DFT results

1. SnGeSb4Te8 [P1], neutral Sb interstitial, 28-atom cell, from the pure elements: PET-OMat-S (machine-learned potential) (remark: doubtful) defect formation enthalpy ΔHf -0.31 eV
2. Al2B3N4P [Cm], neutral v_N (next to 4 B), 30-atom cell, from the pure elements: GGA-PBEsol defect formation enthalpy ΔHf 4.68 eV